Computed values

Calculations on a ferroelectric Pca2_1 Hf0.5Zr0.5O2(001) film sandwiched between Ti-terminated TiN(111) electrodes under short-circuit conditions (8 cation planes thick, ordered alloy, rock-salt TiN strained to fit the film, abrupt single-domain model, polarization counted from cubic fluorite, polarized from bottom to top, with one added H atom in the bottom electrode, one per 79 Å², neutral cell) with PBEsol on r2SCAN+rVV10 geometries (remark: not checked against measurements; the film became distorted at an interface) yield an energy to add one H relative to H2 at 0 K, uncorrected of 1.83 eV.
With RPBE on r2SCAN+rVV10 geometries, we obtain for a shorted capacitor of wurtzite Al0.67Sc0.33N (0001) between Ti-ended TiN(111) electrodes (8 cation planes thick, ordered alloy with zigzag chains of the rarer cation, rock-salt TiN strained to fit the film, abrupt single-domain model, polarized from bottom to top, with one added H atom in the top electrode, one per 55 Å², neutral cell) (remark: not checked against measurements; the electrode is strained by up to 5.6%) an energy to add one H relative to H2 at 0 K, uncorrected of 2.93 eV.